| Formula | Symmetry | Case | experiment | Method | Remark | Result |
|---|---|---|---|---|---|---|
| K2ScH5 | P4/mmm | - | - | PBEsol | - | volume per atom 19.0 Å3/atom |
| MgCdZnS3 | P63mc | - | - | PBEsol | without LO-TO splitting | ω_max(Γ) 392 cm^-1 |
| Mn3MoRu2 | P4/mmm | - | - | PET-OMat-S (machine-learned potential) | without LO-TO splitting | ω_max(Γ) 261 cm^-1 |
| InSn | Fddd | - | InSn (phase not stated): band gap = 0 eV (a metal, no gap) | HSE06 | - | calculated electronic band gap 0.00 eV |
| ScBrI2 | Cm | - | - | r2SCAN+D3(BJ) | - | frequency of the lowest Γ-point optical mode (negative values denote imaginary frequencies) 29.91 cm^-1 |
| Si2Sb2Te3Se3 | P1 | - | - | rVV10 | - | hole eff. mass (directional harmonic avg.) 0.385 m_e; G_VRH 13.45 GPa; Hill Young's modulus EH 34.76 GPa; highest Γ-point phonon frequency of the simulation cell 486.2 cm^-1; ΔE_mix vs. R-3 SiSbTe3 and R-3 SiSbSe3 4.247 meV/atom; Poisson's ratio (Voigt–Reuss–Hill average) 0.292 |
| VMo | Imma | - | - | r2SCAN+SOC | - | volume per atom 14.4 Å3/atom |
| Ca4SbTe2Cl | I4/mmm | - | - | r2SCAN | - | volume per atom 31.3 Å3/atom |
| NiAuIn2 | R3m | - | - | HISS | - | density of electronic states g(E) within roughly 0.2 eV on either side of the Fermi level 0.365 states/eV per atom; average Fermi velocity 8.231 10⁵ m/s |
| Li6PO5I | F-43m | - | - | HLE16 | - | calculated electronic band gap 6.66 eV |
| β-zirconium monosilicide | Cmcm | under biaxial strain of +3% in the (010) plane, other dimensions fixed | - | LAK | - | density of electronic states g(E) within roughly 0.2 eV on either side of the Fermi level 0.308 states/eV per atom |
| In2Al4AsP3Sb2 | C2 | - | - | PET-MAD-S 1.6 (machine-learned potential) | - | volume per atom 25.3 Å3/atom |
| SrCaAuAg | Amm2 | - | - | PET-OMAD-S (machine-learned potential) | without LO-TO splitting | ω_max(Γ) 162 cm^-1 |
| ScCo3Al4 | Im-3m | - | - | PBEsol | doubtful: the cell and its end members may not have kept one structure | ΔE_mix vs. Pm-3m ScAl and Pm-3m CoAl 353.1 meV/atom |
| Cu2Pt | Cmcm | - | - | AM05 | - | density of electronic states g(E) within roughly 0.2 eV on either side of the Fermi level 0.308 states/eV per atom |
| inverse Heusler Fe2CoGe | - | - | - | BEEF-vdW | - | frequency of the lowest Γ-point optical mode (negative values denote imaginary frequencies) 208.3 cm^-1 |